## trigonal V6C5
optB88-vdW//rev-vdW-DF2 results
remark: not checked against measurements
harmonic enthalpy of formation at 298 K: -0.631 eV/atom